Computed values

Compound  Symmetry  System  Functional  Remark  Result
AgGe$_2$As$_3$  #9  (0 1 0) surface, 12.2 Å slab  vdW-DF-cx  doubtful: it includes the strain energy of another functional's geometry  surface energy per unit area 0.70 J/m²
Hf$_3$ZrO$_8$  #12  V$_{\mathrm{O}}^{0}$ center (site 1 of 3), 36-atom supercell  DD-RSH-CAM  -  calculated widest gap in the density of states around E$_F$ 3.605 eV; calculated energy separation between the highest filled and lowest empty states 2.789 eV
LaPtPdIn  -  thin (10-10)-oriented layer, thickness of about 8 Å, with substitution of the outermost La by Ce  GGA-PBEsol  -  near-Fermi-level density of states (DOS, window half-width ≈ 0.2 eV) 1.625 states/eV per atom; DOS spin polarization near E$_F$ 62.16 %; largest local magnetic moment (spin contribution) 0.820 Bohr magnetons
Y3SeS2  P-3m1  neutral S interstitial, 24-atom cell, from the pure elements  LDA  doubtful: it includes the strain energy of another functional's geometry  E$_{form}$ 0.49 eV
rhombohedral potassium niobate  #160  Y$_{\mathrm{Nb}}$ center, 1 in every 7 substituted  GGA-PBEsol  -  ΔE$_{sub}$ 2.90 eV
Mg$_2$CdZn$_2$Se$_5$  #44  -  MACE-MPA-0 (machine-learned potential)  -  B$_0$ 48 GPa
GaAl4P2As3  I-4m2  neutral As vacancy (site 2 of 2), 50-atom cell, from the pure elements  r²SCAN+D3(BJ)  doubtful: it includes the strain energy of another functional's geometry  E$_{form}$ 4.53 eV
cupric oxide  #131  Sn$_{\mathrm{Cu}}$ center, 1 in every 16 substituted  r²SCAN  -  ΔE$_{sub}$ -0.21 eV
Mg$_2$PdSn$_2$  #141  (1 0 1) surface, 9.1 Å slab  LDA  -  electron work function 4.03 eV
MgZrSn  -  thin (001)-oriented layer, ≈8-Å-thick layer with the outermost Sn substituted by Ge, indices in the ordered crystal's lattice basis  GGA-PBEsol  -  electron work function 4.10 eV
Ba$_2$TiRuO$_6$  #139  La$_{\mathrm{Ba}}$ center, 1 in every 6 substituted  r²SCAN  -  near-Fermi-level density of states (DOS, window half-width ≈ 0.4 eV) 0.222 states/eV per atom; DOS spin polarization near E$_F$ -95.67 %; net spin magnetization integrated over the cell 5 Bohr magnetons; largest local magnetic moment (spin contribution) 1.111 Bohr magnetons
Hf$_4$Zr$_3$C$_7$  #166  Zr$_{\mathrm{Hf}}^{0}$ center (site 1 of 2), 42-atom supercell  r²SCAN  -  mean outward displacement of first-shell atoms from the defect site 0.015 Å; max. displacement of host atoms 0.015 Å
Sr$_2$TiRuO$_6$  #225  V$_{\mathrm{Sr}}^{0}$ center, 40-atom supercell  r²SCAN  -  mean outward displacement of first-shell atoms from the defect site 0.067 Å; max. displacement of host atoms 0.087 Å
potassium trichloride  #2  (0 0 1) surface, 15.2 Å slab  mTASK  -  electron affinity (EA) 4.01 eV
RhTeS2  R-3m  (11-20) surface, 5.3 Å film  HSE  -  calculated E$_g$ 0.00 eV
BaMgAsH  P3m1  (11-20) surface, 6.8 Å film  HSE  -  calculated smallest valence-to-conduction band gap at the same k-point 2.374 eV